Al3Ni2 (P-3m1), N interstitial migration, highest-energy TS for 3D migration, N coordination: 2 Ni + 4 Al by DFT-r2SCAN → energy ħω of the lower of the two N modes transverse to the diffusion path (frozen lattice) 48 meV, upper local-mode energy ħω_⊥ of nitrogen transverse to the path (frozen host) 97 meV
oxygen interstitial close to the amorphous HfO2/amorphous In2O3 interface, charge-dependent bonding (+2: 1 Hf + 2 O, -2: 3 Hf), 0.3 Å within a-HfO2 from interface 2 by TASK (remark: one site in one model; shallow levels aren't counted; includes a wider rearrangement of the stack; its depth differs with its charge) → equilibrium trap charge state with EF at Ev of a-In2O3 0.00 e, q at EF = E_CBM of amorphous In2O3 -2 e
insertion reaction TiI4 + SiHCl → Ti(SiHClI)I3 in the gas phase by r²SCAN-D4 on a saddle from the learned potential OrbMol-v2 (remark: not checked against measurements; DFT didn't confirm this saddle) → electronic energy of the transition state for step 2 of 2 on the singlet pathway relative to the separated reactants -139.4 kJ/mol
zircon-type O4SiZr, Al on the Si site, charge 0, spin 1/2, about Cs symmetry, nucleus: Si with 4 O at 1.62 to 1.64 Å, 3.98 Å from the atom with the most spin by r²SCAN on HSE06 geometries (remark: a lower, rearranged state exists) → ∫(ρ↑ − ρ↓) dV over the atom's Voronoi cell 0.000 electrons
zinc-blende AlP (F-43m), Ca on the Al site, using elemental reference phases for the atomic chemical potentials by DFT-HSE06 (remark: not checked against measurements) → midgap formation energy 1.33 eV, defect charge state q (EF at midgap) -1 e, formation energy at the VBM for charge state +1 1.70 eV, formation energy at the VBM for charge state 0 1.91 eV, formation energy at the VBM for charge state -1 2.48 eV
second transition state in the aqueous cleavage of the Si-Si bond of SiF3-Si(GeH3)3 (a cluster model of SiGe) by OH⁻, 3 further explicit waters, etchant at 1 mol/L, associative path; at this point: Si-O forms by ωB97M-V/SMD//B3LYP-D4 → Wiberg bond index of the Si–Si bond to the leaving group 0.79, IAO-derived charge of the silicon center 1.68 e, partial charge on the leaving silicon from intrinsic atomic orbital analysis -0.10 e, WBI of the forming Si–O bond 0.20
hexagonal La2O3, C on the O site, total spin moment of 1 μB in the +1 charge state and 2 μB in the 0 charge state, with a metastable structure in the +1 charge state by DD-r²SCAN + one-dimensional multiphonon theory with HSE06 coupling (remark: one charge is never the lowest (negative U); a lower electronic state was found; the host also self-traps holes; depends on where the coupling is taken; such values missed their lab check badly, and real capture can be far faster) → direct multiphonon hole capture cross-section at 300 K, charge state 0 7.7e-23 cm²
β-phase Si3N4 (0001) surface with areal densities of 6.0 NH2/nm² and 6.0 NH/nm², band of the scissor of NH2 bonded to Hf (mixed with the scissor of NH2 bonded to Hf and Si; scissor of NH2 bonded to Si; 2 modes per cell) at the reacting site before the step N-HfCl(NH2)2* + NH3 → N-Hf(NH2)3* + HCl (earlier: HfCl4 binds at N-H and loses Cl as HCl, then NH3 replaces the grafted group's Cl with NH2, releasing HCl (twice)), supercell cross-section 1.5 nm² by DFT-PBEsol (remark: not checked against measurements) → infrared intensity per cell for polarization perpendicular to the surface 28 km/mol
aqueous cleavage of the Ge-Ge bond of Ge(GeH3)(OH)2-GeH3 (a cluster model of germanium) by HF with HCl, 3 additional explicit water molecules, 1 M preassociated etchant, associative pathway by ωB97M-V/SMD//B3LYP-D4 (remark: this method missed its lab check) → free energy of the pre-reaction complex with respect to the isolated reactants at 25 °C -2.2 kJ/mol
N diffusion into the Mo(111) surface, most weakly bound atom of a 5.8 atoms/nm² N adlayer (3 per cell), the rest remaining adsorbed, from its most stable subsurface site within 2.15 Å of the surface to its most stable site at a depth of 2.15–4.3 Å by r²SCAN+rVV10 + harmonic transition-state theory on rescaled rev-vdW-DF2 geometries and vibrations (remark: not checked against measurements) → common logarithm of the first-order rate constant (s⁻¹) at 200 °C -5.0, common logarithm of the first-order rate constant (s⁻¹) at 300 °C -1.8, common logarithm of the first-order rate constant (s⁻¹) at 400 °C 0.4
Si(100)-(2×1) fully terminated by H–Si–Si–OH dimers, all oriented the same way along the row, reaction O-H* + O-SiH2(NEt2)* → (O)2SiH2* + HNEt2 (later ligand exchange; following O-H* + SiH2(NEt2)2 → O-SiH2(NEt2)* + HNEt2; the grafted Si is bonded to one O of the surface), slab area 1.18 nm² per cell by transition-state theory on HSE06-D3(BJ)//r²SCAN+rVV10 with a ωB97M-V cluster correction (remark: r2SCAN+rVV10 missed its lab check on barriers; may be largely strain) → common logarithm of the barrier-crossing rate coefficient in s⁻¹ at 100 °C 1.0, common logarithm of the barrier-crossing rate coefficient in s⁻¹ at 200 °C 3.4, common logarithm of the barrier-crossing rate coefficient in s⁻¹ at 300 °C 5.0, common logarithm of the barrier-crossing rate coefficient in s⁻¹ at 400 °C 6.1
bulk InP (F-43m) in which Ca substitutes for 6.25% of the In (N_Ca = 1.2×10²¹ cm⁻³), periodic doping with neutral atoms, cell held at the pristine r2SCAN+rVV10 size and shape by DFT-r2SCAN (remark: not checked against measurements) → mean normal strain (εxx + εyy + εzz)/3 on freeing the cell 0.517 %, dopant-induced linear strain normalized to dopant density 4.22 Å3, calculated lattice-strain contribution to the doping-induced band gap change -0.091 eV